Computed values

compound & space group & case & theory & remark & formation enthalpy [eV per atom] & expt. \\
\hline
NbMoSe$_4$ & - & 2D form & vdW-DF-cx & - & -0.68 & - \\
tetragonal double perovskite Sr2CdWO6 & - & - & LDA & doubtful: it includes the strain energy of another functional's geometry & -2.84 & - \\
Zr$_3$SnS$_8$ & Imm2, no. 44 & - & optB86b-vdW & doubtful: it includes the strain energy of another functional's geometry & -1.21 & - \\
TiMoN$_2$ & R$\bar{3}$m, no. 166 & - & SevenNet-l3i5 (machine-learned potential) & - & -0.96 & - \\
LiBiO3 & R-3c & - & r2SCAN+D4 & doubtful: it includes the strain energy of another functional's geometry & -1.40 & - \\
In$_2$AlAsSb$_2$ & I$\bar{4}$m2, no. 119 & - & optB88-vdW & - & -0.19 & - \\
chalcopyrite cadmium germanium arsenide & - & - & SevenNet-l3i5+D3(BJ) (machine-learned potential) & - & -0.04 & formation enthalpy = -64.8 kJ/mol \\
SnSi$_3$O$_8$ & P1, no. 1 & - & r2SCAN & - & -2.56 & - \\
HfZrVN$_3$ & P3m1, no. 156 & - & r2SCAN+rVV10 & doubtful: it includes the strain energy of another functional's geometry & -1.76 & - \\
Mg$_2$SSe & R$\bar{3}$m, no. 166 & - & WC & - & -1.39 & - \\
h-boron nitride & P6$_3$/mmc, no. 194 & - & r2SCAN & doubtful: it includes the strain energy of another functional's geometry & -1.37 & formation enthalpy = -254 kJ/mol (hexagonal (graphite-like)) \\
Al$_3$As$_2$Sb & P3m1, no. 156 & - & SCAN & doubtful: it includes the strain energy of another functional's geometry & -0.44 & - \\
CaTaB$_4$C$_4$ & P4/m, no. 83 & - & MS2 & doubtful: it includes the strain energy of another functional's geometry & -0.09 & - \\
Cr$_4$Ni$_2$B & Fd$\bar{3}$m, no. 227 & - & PBE & - & 0.08 & - \\
Co3VAsO8 & C2/m & - & PBE+U & - & -1.74 & - \\
Ti$_2$ZrS$_6$ & P$\bar{3}$m1, no. 164 & - & LDA & - & -1.64 & - \\
PZT 50/50 & P4/mmm, no. 123 & starting symmetry: Pmmm & WC & doubtful: it includes the strain energy of another functional's geometry & -2.41 & - \\
Ti$_2$PSn & P6$_3$/mmc, no. 194 & - & PET-OMat-S (machine-learned potential) & - & -0.82 & - \\
TaNbC$_2$ & P$\bar{6}$m2, no. 187 & - & PBEsol & - & -0.44 & - \\
Ga$_2$AlPAs$_2$ & C2, no. 5 & - & MACE-MPA-0 (machine-learned potential) & - & -0.43 & - \\
GaGe & I$\bar{4}$m2, no. 119 & - & PBEsol+SOC & - & 0.10 & - \\
Mg$_4$S$_2$SeTe & P3m1, no. 156 & - & PET-OMat-S (machine-learned potential) & - & -1.21 & - \\
Ge$_2$Si & I4/mmm, no. 139 & - & r2SCAN & doubtful: it relaxed to a cell whose proportions differ from the given one's by over 8% & 0.63 & - \\
Gd$_2$Zr$_2$Co$_4$Ge$_7$ & I4/mmm, no. 139 & - & PBE+U & - & -0.56 & - \\